Simulation summary

Compound & System & Theory & Remark & Dissociation energy at 0 K [eV] \\
\hline
gas-phase dissociation BCl3(SMe2)⁻ (in loosely held pieces) → BCl2(SMe2) + Cl⁻ & - & ωB97M-V//ωB97X-D3(BJ) & not checked against measurements & 2.04 \\
gas-phase dissociation Bi(NMe2)3⁻ → Bi(NMe2)2⁻ + NMe2 & - & ωB97M-V//ωB97X-D3(BJ) & not checked against measurements & 0.73 \\
O⁻ + WOBr dissociation channel of isolated WO$_2$Br⁻ & - & ωB97M-V//ωB97X-D3(BJ) & not checked against measurements & 8.13 \\
dissociation of gas-phase InCl(NH$_2$)⁺ into In(NH$_2$)⁺ and Cl & - & ωB97M-V//ωB97X-D3(BJ) & not checked against measurements & 2.78 \\
gas-phase dissociation PCl2(OtBu)⁻ → PCl(OtBu)⁻ + Cl & - & ωB97M-V//ωB97X-D3(BJ) & not checked against measurements & 3.33 \\
gas-phase dissociation AlCl3(thf)⁻ (in loosely held pieces) → AlCl2(thf) + Cl⁻ & thf: tetrahydrofuran & ωB97M-V//ωB97X-D3(BJ) & not checked against measurements; the ion is at best metastable; a dipole-bound anion wouldn't show in this basis & 1.88 \\
the gas-phase dissociation W(CO)(NH3)⁺ → W(NH3)⁺ + CO & - & ωB97M-V//ωB97X-D3(BJ) & not checked against measurements & 1.68 \\
gas-phase dissociation W(NtBu)(NMe2)2⁻ → W(NtBu)(NMe2)⁻ + NMe2 & - & ωB97M-V//ωB97X-D3(BJ) & not checked against measurements; a ground state's spin is unsure & 3.17 \\
gas-phase dissociation SbH(NHMe)2⁺ → SbH(NHMe)⁺ + NHMe & - & ωB97M-V//ωB97X-D3(BJ) & not checked against measurements & 1.68 \\
gas-phase dissociation SnH2Me2⁺ → SnHMe2⁺ + H & - & ωB97M-V//ωB97X-D3(BJ) & not checked against measurements & 0.74 \\
gas-phase dissociation PtMe⁺ → Pt⁺ + CH3 & - & ωB97M-V//ωB97X-D3(BJ) & not checked against measurements; spin-contaminated; lacks the spin-orbit correction & 2.94 \\
the gas-phase dissociation GaEt2Cl⁺ → GaEtCl⁺ + C2H5 & - & ωB97M-V//ωB97X-D3(BJ) & not checked against measurements & 1.04 \\
loss of neutral OH from gas-phase Cu(OH)⁺ to give Cu⁺ & - & ωB97M-V//ωB97X-D3(BJ) & not checked against measurements & 1.63 \\
gas-phase dissociation CoCp(CO)(N2)⁻ → Co(CO)(N2) + Cp⁻ & - & ωB97M-V//ωB97X-D3(BJ) & not checked against measurements; the double hybrid and the other functionals disagree; spin-contaminated; the ion is at best metastable & 1.80 \\
dissociation of gaseous CH$_2$ClBr⁺ into CH$_2$Br and Cl⁺ & - & ωB97M-V//ωB97X-D3(BJ) & not checked against measurements & 5.94 \\
gas-phase dissociation SiF2(NMe2)⁺ → SiF(NMe2) + F⁺ & - & ωB97M-V//ωB97X-D3(BJ) & not checked against measurements & 14.73 \\
dissociation of gaseous SiCl$_2$I$_2$⁺ into SiCl$_2$I and I⁺ & - & ωB97M-V//ωB97X-D3(BJ) & not checked against measurements & 3.84 \\
gas-phase dissociation GeCl3(OtBu)⁺ → GeCl3 + OtBu⁺ (rearranged) & - & ωB97M-V//ωB97X-D3(BJ) & not checked against measurements; the ion is at best metastable & -0.17 \\
gas-phase dissociation SiH2Ph⁻ → SiH2 + Ph⁻ & - & ωB97M-V//ωB97X-D3(BJ) & not checked against measurements & 3.56 \\
dissociation of gaseous MoOF$_4$⁺ into MoF$_4$ and O⁺ & - & ωB97M-V//ωB97X-D3(BJ) & not checked against measurements & 6.11 \\
the gas-phase dissociation CFBr2I⁺ → CFBrI⁺ + Br & - & ωB97M-V//ωB97X-D3(BJ) & not checked against measurements & 0.55 \\
gas-phase dissociation GaBr3(NCMe)⁺ → GaBr2(NCMe)⁺ + Br & NCMe: acetonitrile & ωB97M-V//ωB97X-D3(BJ) & not checked against measurements & 0.75 \\
gas-phase dissociation SnCl2(NMe2)2⁻ → SnCl2(NMe2)⁻ + NMe2 & - & ωB97M-V//ωB97X-D3(BJ) & not checked against measurements & 0.59 \\
gas-phase dissociation AlH2(OEt)⁻ → AlH2 + OEt⁻ & - & ωB97M-V//ωB97X-D3(BJ) & not checked against measurements & 3.42 \\
gas-phase dissociation SiH(NHtBu)2⁺ → SiH(NHtBu) + NHtBu⁺ (rearranged) & - & ωB97M-V//ωB97X-D3(BJ) & not checked against measurements & 2.17 \\
gas-phase dissociation Ru(iPrCp)⁻ → Ru⁻ + iPrCp & - & ωB97M-V//ωB97X-D3(BJ) & not checked against measurements; a ground state's spin is unsure; an atom's spin-orbit lowering may be too small & 2.75 \\
the gas-phase dissociation InCl(OtBu)⁺ → In(OtBu)⁺ + Cl & - & ωB97M-V//ωB97X-D3(BJ) & not checked against measurements; the ion is at best metastable & 2.83 \\
Cl⁻ + YCl(NCO) dissociation channel of isolated YCl$_2$(NCO)⁻ & - & ωB97M-V//ωB97X-D3(BJ) & not checked against measurements & 3.26 \\
gas-phase dissociation GeF4(NMe3)⁻ → GeF3(NMe3)⁻ (as loosely held pieces) + F & - & ωB97M-V//ωB97X-D3(BJ) & not checked against measurements & 2.85 \\
unimolecular decomposition of the isolated Rh(CO)$_2$(NO) cation to Rh(CO)$_2$ + NO⁺ & - & ωB97M-V//ωB97X-D3(BJ) & not checked against measurements; unsure, as CCSD(T) disagrees & 3.02 \\
the gas-phase dissociation SnH(NH2)3⁺ → Sn(NH2)3⁺ + H & - & ωB97M-V//ωB97X-D3(BJ) & not checked against measurements; a structure keeps a stray imaginary mode & 1.10 \\
gas-phase dissociation AlMeBr⁺ → AlMe⁺ + Br & - & ωB97M-V//ωB97X-D3(BJ) & not checked against measurements & 3.76 \\